First-principles data

compound, case, theory, remark, result
chlorinated monoclinic HfO2(-111) surface at a Cl coverage of 9.2 nm⁻², "ligand transfer Cl* + Hhfac → hfac* + HCl, which hands hfac to a top Hf atom (originally bonded to 4 O and 3 Cl), 1.31 nm² surface cell", r2SCAN+rVV10, not checked against measurements; a far lower form of the product probably exists; includes the strain of a crowded layer, "reaction energy (from the separated reactants to the separated products) 0.32 eV; reaction energy (from the separated reactants to the adsorbed products, before desorption) 0.11 eV; desorption energy of the gaseous product 0.22 eV"
dissociation of adsorbed cyclo[CH2CH2CH2CH2CH] into cyclo[CH2CH2CH2CHCH]* and H* on Ir(100), -, RPBE//rev-vdW-DF2, not checked against measurements, reaction energy (each species adsorbed separately) -0.45 eV